Simulation summary

We ran HSE06 on a Sr atom occupying a Cs lattice site in Cs<sub>2</sub>Ni<sub>3</sub>S<sub>4</sub> (P6<sub>3</sub>/mmc, hexagonal) (remark: further charges may be stable) and found that its ε(+1/0) − E<sub>v</sub> is 1.18 eV and its E<sub>c</sub> − ε(+1/0) is 1.20 eV.

We ran r2SCAN+rVV10 shifted to the HSE06 gap on ZrSn<sub>2</sub>Se<sub>4</sub> (Pbam, orthorhombic) and found that its α<sub>direct</sub> at λ = 589 nm is 14 per μm.

We ran r2SCAN + SOC on VCo<sub>2</sub>Ni<sub>8</sub> (C2/m, monoclinic) and found that its V orbital moment for magnetization along [0.38 0 1] is -0.005 μ_B, its Co orbital moment for magnetization along [0.38 0 1] is 0.086 μ_B, its V orbital moment for magnetization along [−0.55 0 1] is -0.011 μ_B and its Co orbital moment for magnetization along [−0.55 0 1] is 0.083 μ_B.

When Fe<sub>2</sub>Pt<sub>9</sub>Ag (P4/mmm, tetragonal) is calculated with r2SCAN + SOC, the magnetocrystalline anisotropy constant is -1.78 MJ/m³ and the magnetocrystalline energy is -1.0 meV per magnetic atom.

We ran r2SCAN+rVV10 on a chemically disordered alloy of V<sub>0.125</sub>Ge<sub>0.875</sub>S (Pnma, orthorhombic) (remark: The cell didn't keep the structure that is given, since its layers have bonded to each other (one V-S contact between them has closed from 3.18 to 2.51 Å), so its values are those of a distorted form) and found that its mean Ge–S bond distance in the given structure is 2.43 Å and its mean V–S bond distance in the given structure is 2.46 Å.

When electrons in Sb2Te3 (P-3m1) is calculated with r2SCAN + SOC (remark: The undoped crystal's own electrons and holes change the coefficient by 10 μV/K or more up to 10¹⁸ per cm³ at 300 K, up to 10¹⁹ at 600 K and up to 10²⁰ at 900 K, and the second set's often at heavier doping and lower temperature too. Those values hang on the gap, and on giving electrons and holes the same relaxation time. r2SCAN usually makes a gap too narrow. HSE06 gives these bands a gap of 0.16 eV), the maximum power factor divided by relaxation time at 900 K is 89 ×10¹⁰ W/(m K² s).

When Fm-3m PbS(110) on Pca21 HfO2(110) is calculated with r2SCAN+rVV10 with HSE06 band edges (remark: this method missed its lab check), the conduction band offset ΔE<sub>c</sub> (positive if lower in the substrate) is -2.82 eV.

We ran r2SCAN + SOC on Na<sub>5</sub>MnZr<sub>2</sub>F<sub>15</sub> (Cmcm, orthorhombic) and found that its magnetocrystalline anisotropy constant is 0.0059 MJ/m³ and its magnetocrystalline energy is 0.011 meV per magnetic atom.

When SmPtAl (Pnma, orthorhombic) is calculated with r2SCAN, the main component V<sub>zz</sub> of the EFG tensor at Pt is 33.5 ×10²¹ V/m² and the EFG asymmetry (Pt) is 0.33.

We ran r2SCAN+rVV10 on Cu<sub>2</sub>HgSnTeSe<sub>3</sub> (Cm, monoclinic) and found that its magnitude of the Hg quadrupole coupling constant is 28.7 MHz and its highest Hg NQR frequency is 14.9 MHz.

When K<sub>3</sub>LiIrO<sub>4</sub> (C2/c, monoclinic) is calculated with r2SCAN, the main component V<sub>zz</sub> of the EFG tensor at Ir is 52.5 ×10²¹ V/m² and the EFG asymmetry (Ir) is 0.10.

We ran HSE06 on a Ni atom occupying a Cu lattice site in Cu<sub>3</sub>PSe<sub>2</sub>S<sub>2</sub> (Pmn2<sub>1</sub>, orthorhombic) (Wyckoff site 4b, x = 0.25, y = 0.34, z = 0.46) and found that its ε(+1/0) − E<sub>v</sub> is 0.11 eV and its E<sub>c</sub> − ε(+1/0) is 1.46 eV.

We ran r2SCAN on the Mössbauer hyperfine parameters of 197Au in YAu<sub>2</sub>Zn<sub>4</sub> (P4<sub>2</sub>/mnm, tetragonal) and found that its Mössbauer quadrupole splitting of gold is 2.18 mm/s, its main component V<sub>zz</sub> of the EFG tensor at Au is 19.6 ×10²¹ V/m² and its EFG asymmetry (Au) is 0.55.

When Ca<sub>3</sub>AlAs<sub>3</sub> (Pnma, orthorhombic) is calculated with r2SCAN, the m* (hole polaron) is 0.67 m_e.

We ran r2SCAN on SrPt<sub>6</sub>B<sub>2</sub> (P6/mmm, hexagonal) and found that its main component V<sub>zz</sub> of the EFG tensor at Pt is 17.6 ×10²¹ V/m² and its EFG asymmetry (Pt) is 0.19.

When BaPdNpTe3 (P21/m) is calculated with r2SCAN+rVV10, the density of states at the Fermi energy including spin-orbit interaction is 0.39 per eV per atom.

We ran r2SCAN on UNiSi (Pnma) and found that its density of states at the Fermi energy including spin-orbit interaction is 0.71 per eV per atom.

When the Mössbauer hyperfine parameters of 197Au in BaSrAuGe<sub>3</sub> (Fmmm, orthorhombic) is calculated with r2SCAN, the Mössbauer quadrupole splitting of gold is 3.25 mm/s, the main component V<sub>zz</sub> of the EFG tensor at Au is 30.5 ×10²¹ V/m² and the EFG asymmetry (Au) is 0.16.

We ran r2SCAN on the 193Ir Mössbauer spectrum of Y3IrPdAl2Sn2 (Amm2) and found that its Mössbauer quadrupole splitting of iridium is 4.32 mm/s, its main component V<sub>zz</sub> of the EFG tensor at Ir is 27.4 ×10²¹ V/m² and its EFG asymmetry (Ir) is 0.36.

When VF<sub>3</sub> (P2<sub>1</sub>/c, monoclinic) is calculated with r2SCAN + SOC, the magnetocrystalline anisotropy constant is 0.060 MJ/m³ and the magnetocrystalline energy is 0.019 meV per magnetic atom.

When the Mössbauer hyperfine parameters of 197Au in LaPdAuSn (P-3m1, trigonal) is calculated with r2SCAN, the Mössbauer quadrupole splitting of gold is 0.51 mm/s, the main component V<sub>zz</sub> of the EFG tensor at Au is 4.79 ×10²¹ V/m² and the EFG asymmetry (Au) is 0.00.

When Tl<sub>2</sub>Au<sub>2</sub>PuSe<sub>4</sub> (C2/m, monoclinic) is calculated with r2SCAN+rVV10, the main component V<sub>zz</sub> of the EFG tensor at Au is 6.65 ×10²¹ V/m², the EFG asymmetry (Au) is 0.68, the magnitude of the Au quadrupole coupling constant is 88.0 MHz and the highest Au NQR frequency is 47.3 MHz.

When the LuB<sub>2</sub>/GaN(000-1) interface is calculated with r2SCAN, the interface energy is 0.25 J/m².

We ran r2SCAN with HSE06 band edges on a Co atom occupying a Ca lattice site in walstromite (BaCa<sub>2</sub>Si<sub>3</sub>O<sub>9</sub>) (Wyckoff 2i, at 0.27 0.22 0.49 in direct coordinates) and found that its ε(+2/+1) − E<sub>v</sub> is 0.18 eV.

When W on Zr's site in Zr2WO4(PO4)2 (Pbcn) is calculated with r2SCAN with HSE06 band edges, the no-phonon line energy for hole trapping by the defect in charge state +1 is 2.78 eV, the reorganization energy for hole capture by the q = +1 defect is 0.94 eV, the mean phonon energy E<sub>ph</sub> for capture of a hole by the +1 charge state is 108 meV, the lower bound on the HR factor for hole capture at charge +1 is 8.7, the classical hole capture barrier (q = +1) is 0.90 eV and the emission peak energy for radiative hole capture in charge state +1 is 1.84 eV.

We ran r2SCAN on the 197Au Mössbauer spectrum of Pd6Au2Zn (C2/m) and found that its Mössbauer quadrupole splitting of gold is -0.18 mm/s, its main component V<sub>zz</sub> of the EFG tensor at Au is -1.49 ×10²¹ V/m² and its EFG asymmetry (Au) is 0.84.

We ran r2SCAN + SOC on Ta<sub>2</sub>Co<sub>3</sub>Ru (P6<sub>3</sub>/mmc, hexagonal) and found that its orbital magnetic moment of tantalum with spins along [120] is -0.005 μ_B, its local orbital moment on Ta for spin quantisation along the a axis is -0.006 μ_B and its local orbital moment on Co for spin quantisation along the a axis is 0.118 μ_B.

We ran r2SCAN + SOC on SrYAuTe<sub>3</sub> (P2<sub>1</sub>/m, monoclinic) (remark: The undoped crystal's own electrons and holes change the coefficient by 10 μV/K or more up to 10¹⁸ per cm³ at 600 K and up to 10¹⁹ at 900 K, and the second set's often at heavier doping and lower temperature too. Those values hang on the gap, and on giving electrons and holes the same relaxation time. r2SCAN usually makes a gap too narrow. HSE06 gives these bands a gap of 0.79 eV) and found that its Seebeck coefficient α at room temperature without doping is 15 μV K⁻¹.

We ran r2SCAN on CaPtAu<sub>2</sub>Ga<sub>4</sub> (R-3m, rhombohedral) and found that its main component V<sub>zz</sub> of the EFG tensor at Au is 28.7 ×10²¹ V/m², its EFG asymmetry (Au) is 0.00, its magnitude of the Au quadrupole coupling constant is 380 MHz and its highest Au NQR frequency is 190 MHz.

When MnPd<sub>4</sub>Pt<sub>4</sub> (I4/mmm, tetragonal) is calculated with r2SCAN, the main component V<sub>zz</sub> of the EFG tensor at Pt is 2.25 ×10²¹ V/m² and the EFG asymmetry (Pt) is 0.22.

When BiRuO4 (Cmcm) is calculated with r2SCAN, the antiferromagnetic-to-paramagnetic transition temperature is 364 K, the magnetic transition temperature (MFA) is 835 K, the Curie–Weiss θ is -493 K, the magnon energy bandwidth is 230 meV and the spin-wave velocity along the fastest direction is 75 km/s.

When Ni<sub>14</sub>ZnGa (Amm2, orthorhombic) is calculated with r2SCAN + SOC, the magnetocrystalline anisotropy constant is 0.21 MJ/m³, the magnetocrystalline energy is 0.019 meV per magnetic atom, the magnetic anisotropy field H<sub>K</sub> is 0.90 T and the magnetic hardness parameter √(K/(μ₀M_s²)) is 0.88.